[r²SCAN] tetragonal Tl2HgSiSe4 (No. 121), +1.2% shear strain between [110] and [001]: energy relative to the unstrained cell = 0.101 meV/atom, shear stress = 0.100 GPa
[PBEsol] monoclinic In3GaP2Sb2 (No. 5), +3% biaxial strain in the (100) plane: energy relative to the unstrained cell = 11.20 meV/atom, mean in-plane stress, positive in tension = 2.063 GPa
[optPBE-vdW] ferroelectric LN, -1.2% uniaxial strain along [0001]: energy relative to the unstrained cell = 1.024 meV/atom, uniaxial stress, positive in tension = -2.284 GPa
[LDA] rhombohedral ordered SnS0.25Te0.75 (No. 166), +2% uniaxial strain along [11-20]: energy relative to the unstrained cell = 2.129 meV/atom, uniaxial stress, positive in tension = 1.205 GPa
[r²SCAN] Ag3NbS2TeSe (Cm), +2% biaxial strain in the (001) plane: energy relative to the unstrained cell = 3.929 meV/atom, mean in-plane stress, positive in tension = 1.030 GPa
[PET-OMat-S (machine-learned potential)] tetragonal MnFe2Ni (No. 139), +2% biaxial strain in the (001) plane, other dimensions held: energy relative to the unstrained cell = 9.552 meV/atom, mean in-plane stress, positive in tension = 5.931 GPa
[HISS] rhombohedral InGa2BAs4 (No. 160), -1.6% biaxial strain in the (0001) plane: energy relative to the unstrained cell = 6.114 meV/atom, mean in-plane stress, positive in tension = -2.935 GPa
[PET-MAD-S 1.6 (machine-learned potential)] IrSb3 (Im-3), -2.4% biaxial strain in the (111) plane, other dimensions held: energy relative to the unstrained cell = 22.21 meV/atom, mean in-plane stress, positive in tension = -6.372 GPa
[PET-OMat-S (machine-learned potential)] hexagonal CoPd5 (No. 189), +2.25% biaxial strain in the (10-10) plane, other dimensions held: energy relative to the unstrained cell = 15.85 meV/atom, mean in-plane stress, positive in tension = 7.210 GPa
[PET-OMAD-S+D3(BJ) (machine-learned potential)] InN (F-43m), +2.4% biaxial strain in the (001) plane, other dimensions held: energy relative to the unstrained cell = 15.26 meV/atom, mean in-plane stress, positive in tension = 6.329 GPa
[SG4] tetragonal Fr2WOCl5 (No. 107), +1% biaxial strain in the (001) plane: energy relative to the unstrained cell = 0.240 meV/atom, mean in-plane stress, positive in tension = 0.119 GPa
[rVV10] Ca2Al2Se5 (P-3m1), +1.5% biaxial strain in the (0001) plane, other dimensions held: energy relative to the unstrained cell = 3.727 meV/atom, mean in-plane stress, positive in tension = 1.452 GPa
[r²SCAN] rhombohedral Ga4AlP3As2 (No. 160), +3% biaxial strain in the (10-10) plane, other dimensions held: energy relative to the unstrained cell = 22.61 meV/atom, mean in-plane stress, positive in tension = 5.303 GPa
[r²SCAN] SrZn2F6 (C2/m), -2.4% biaxial strain in the (001) plane: energy relative to the unstrained cell = 5.037 meV/atom, mean in-plane stress, positive in tension = -2.333 GPa
[WC] CuF3 (R-3c), +1.2% biaxial strain in the (10-10) plane: energy relative to the unstrained cell = 1.002 meV/atom, mean in-plane stress, positive in tension = 1.305 GPa
[SevenNet-l3i5 (machine-learned potential)] ScAgCd2 (Fm-3m), +1.6% biaxial strain in the (111) plane: energy relative to the unstrained cell = 3.509 meV/atom, mean in-plane stress, positive in tension = 1.711 GPa